Calculated properties

At the r²SCAN+rVV10 level, the point defect V_Si^{0} in Sr2IrCoSi2 (P-4m2, #115) (24-atom supercell) shows a N(E) within ~0.4 eV of EF of 0.619 states/eV per atom.
According to HSEsol, the point defect V_Au^{0} in BaInAuGe2 (I4mm, #107) (25-atom supercell) has a N(E) within ~0.4 eV of EF of 0.339 states/eV per atom.
According to PBEsol+SOC, MnIrCoAl (F-43m, #216) has a net magnetic moment μ of 1.0 μB per atom.
According to hybrid DFT (HSE06), the point defect V_N^{0} (site 5 of 5) in Ta2W4CN5 (P3m1, #156) (48-atom supercell, referenced to the pure elements) (remark: doubtful: it includes the strain energy of another functional's geometry) has a formation energy of 3.5 eV.
According to MACE-MPA-0 (machine-learned potential), TaIr2 (Cmmm, #65) (remark: without LO-TO splitting) has a highest Γ-point phonon frequency of 180 1/cm.
According to r²SCAN+SOC, the (100) surface of CaIrSn3 (I4mm) (9.5 Å film) has a WF of 4.1 eV.
According to WC, a (10-10) slab of Al3As2Sb (P6_3mc, #186) (7.1 Å thick layer) has a theoretical minimum direct band gap of 1.017 eV.
At the DFT (PBEsol) level, the (11-20) surface of SrMgIrO6 (P312) (7.8 Å film) shows a WF of 5.0 eV.
At the DFT (PBEsol) level, Tl2CdSe2 (Pbam, #55) shows an average volume per atom of 28 Å³ per atom.
According to DFT (r2SCAN), the point defect V_Cu^{0} in Ag3Cu (P4/nmm, #129) (32-atom supercell) has an average outward movement of the atoms coordinating the defect site of -0.077 Å and a largest atomic shift in the host crystal of 0.200 Å.
At the optPBE-vdW level, the point defect Br_Te (site 1 of 3) in Ba2AlTe4 (P2_1/m, #11) (substitution level 1/16) (remark: doubtful) shows a N(E) within ~0.4 eV of EF of 0.124 states/eV per atom.
At the vdW-DF3-opt2 level, V3Se2 (I4/mmm, #139) shows a N(E) within ~0.4 eV of EF of 0.763 states/eV per atom.
According to DFT (PBEsol), the point defect Ge_As (6-fold site) in tungsten diarsenide (WAs2) (C2/m, #12) (substitution level 1/24) has a N(E) within ~0.4 eV of EF of 0.396 states/eV per atom.
At the MACE-MPA-0 (machine-learned potential) level, a (100) slab of YNiZnSi2 (I-4m2, #119) (5.9 Å thick layer) shows a surface energy γ of 1.5 J/m^2.
At the PET-OMat-S (machine-learned potential) level, Y5MoWS12 (C2, #5) shows an average volume per atom of 23 Å³ per atom.
At the MACE-MPA-0 (machine-learned potential) level, the point defect V_N^{0} (site 1 of 2) in Ga4N3P (I-42m, #121) (32-atom supercell, referenced to the pure elements) shows a formation energy of 2.1 eV.
At the DFT (PBEsol) level, the point defect Au_Si in 3C-silicon carbide (substitution level 1/27) (remark: doubtful) shows a theoretical widest gap in the density of states around EF of 0.437 eV. In the lab, undoped SiC (β (cubic, 3C), F-43m) shows a band gap of 2.3 eV.
According to PET-OMat-S (machine-learned potential), Hf2ZrNi (Pnma, #62) has a lowest ω_opt(Γ) (< 0 if imaginary) of 53.83 1/cm.
According to hybrid DFT (HSE06), the point defect N_i^{0} in IGZO (InGaZnO4) (R3m, #160) (28-atom supercell) has a theoretical widest gap in the density of states around EF of 1.582 eV, a theoretical ε(lowest unoccupied) − ε(highest occupied) of 1.582 eV, a M_tot per cell of 1 μ_B and a maximum atom-resolved spin moment of 0.542 μ_B. As measured, undoped InGaZnO4 (R-3m) has a band gap of 3.5 eV (single crystal).
According to hybrid DFT (HSE06), a neutral Te vacancy (site 2 of 2) in Cd3Zn3S4Te2 (P3m1) (36-atom cell) has an average outward movement of the atoms coordinating the defect site of -0.400 Å and a largest atomic shift in the host crystal of 0.840 Å.
At the vdW-DF3-opt1 level, the point defect Bi_Ge in a sheet of Ge2PtSe2Te2 (substitution level 1/10) (remark: doubtful) shows a WF of 5.3 eV.
At the DFT (PBEsol) level, the point defect Fe_Ni in TiCoNi2 (P4/mmm, #123) (substitution level 1/16) shows a N(E) within ~0.4 eV of EF of 0.819 states/eV per atom, an electron spin polarization in an energy window around EF of -38.06 %, a M_tot per cell of 7.845 μ_B and a maximum atom-resolved spin moment of 1.949 μ_B.
According to HISS+SOC, a (11-20) slab of Cd2HgO3 (R-3m, #166) (3.4 Å thick layer) has an ionization energy of 6.7 eV.
According to HSEsol, the (010) surface of GaAl4P4As (Cm) (5.8 Å film) has a theoretical minimum direct band gap of 1.240 eV.
According to MVS, Na substituting for Si in Hf2Si (I4/mcm) (1 in 8) has a N(E) within ~0.4 eV of EF of 0.410 states/eV per atom.
According to r²SCAN+SOC, a (10-10) slab of Ti2Rh3Cu (P-3m1, #164) (3.7 Å thick layer) has a WF of 4.2 eV.
According to DFT (PBEsol), the point defect V_Mg^{0} in rubidium magnesium chloride (RbMgCl3) (P6_3/mmc, #194) (40-atom supercell) (remark: doubtful: the moment doesn't fit the electron count, so bands are partly filled on this k-mesh) has a M_tot per cell of 1.875 μ_B and a maximum atom-resolved spin moment of 0.245 μ_B.
According to HSE03, a (11-20) slab of TiTaNb2C3 (R3m, #160) (7.8 Å thick layer) has a WF of 3.6 eV.
According to DFT (r2SCAN), Sc2Sn5Ge (Amm2, #38) has an average volume per atom of 24 Å³ per atom.
At the DFT (r2SCAN) level, a (110) slab of Ag3CuAl3 (I4mm, #107) (8.4 Å thick layer) shows a N(E) within ~0.2 eV of EF of 0.271 states/eV per atom.
At the DFT (r2SCAN) level, Sn substituting for Fe in ε-FeSi (P213) (6.25% Sn) (remark: doubtful: the moment doesn't fit the electron count, so bands are partly filled on this k-mesh) shows a theoretical ε(lowest unoccupied) − ε(highest occupied) of 0.000 eV.
At the DSH level, zinc-blende beryllium sulphide (F-43m, #216) shows a theoretical widest gap in the density of states around EF of 4.636 eV and a theoretical ε(lowest unoccupied) − ε(highest occupied) of 4.636 eV. Measurements on it find a band gap of 5.5 eV.